Computed values

monoclinic AgZn₄Ga₃ [No. 12]; r2SCAN; 400–700 nm absorption cross section per volume of a sphere in water in the small-particle limit 6.5 μm²/μm³; 700–1350 nm absorption cross section per volume of a sphere in water in the small-particle limit 1.6 μm²/μm³
Pt4Sn12Bi [Im-3]; r2SCAN; 400–700 nm absorption cross section per volume of a sphere in water in the small-particle limit 14 μm²/μm³; 700–1350 nm absorption cross section per volume of a sphere in water in the small-particle limit 2.8 μm²/μm³